Simulation summary

CsFe₂P₂ (I4/mmm); r2SCAN+rVV10; width of the hyperbolic range of photon energy: 0.27 eV; chroma C*: 7; lightness L*: 61; redness a*: 6; yellowness b*: 2; least plasma energy over polarisations: 0.46 eV
Au₂YZn (Fm3̄m); r²SCAN; width of the hyperbolic range of photon energy: 0.00 eV; chroma C*: 18; lightness L*: 88; redness a*: -3; yellowness b*: 18; least plasma energy over polarisations: 6.77 eV
N₇Nb₅ (C2/m); r²SCAN; width of the hyperbolic range of photon energy: 0.80 eV; chroma C*: 6; lightness L*: 66; redness a*: 6; yellowness b*: 2; least plasma energy over polarisations: 1.94 eV
BaGe₂Ru₂ (Fddd); r²SCAN; width of the hyperbolic range of photon energy: 0.00 eV; chroma C*: 8; lightness L*: 75; redness a*: -6; yellowness b*: 6; least plasma energy over polarisations: 1.26 eV
AsNi₂Po₂ (P6₃/mmc); r2SCAN+rVV10; width of the hyperbolic range of photon energy: 0.00 eV; chroma C*: 4; lightness L*: 80; redness a*: 2; yellowness b*: 4; least plasma energy over polarisations: 2.54 eV
ScRh6P4 (P-6); r²SCAN; width of the hyperbolic range of photon energy: 0.00 eV; chroma C*: 4; lightness L*: 76; redness a*: -3; yellowness b*: 1; least plasma energy over polarisations: 1.46 eV
NbPtSn (F4̄3m); r²SCAN; width of the hyperbolic range of photon energy: 0.00 eV; chroma C*: 8; lightness L*: 76; redness a*: -1; yellowness b*: -8; least plasma energy over polarisations: 2.45 eV
KNi₅Te₂Ti (P4/mmm); r2SCAN+rVV10; width of the hyperbolic range of photon energy: 0.26 eV; chroma C*: 7; lightness L*: 73; redness a*: 4; yellowness b*: -6; least plasma energy over polarisations: 0.53 eV